PBEsol+DMFT gives Pd6 Ti1 Y2 (P6/mmm) (on the lattice of Y2TiCu6) a maximum long-time d-shell magnetic moment in the paramagnetic phase of 0.541 μ_B, a maximum short-time (τ = 0) d-shell moment of 1.713 μ_B and a quasiparticle mass renormalization of 1.270.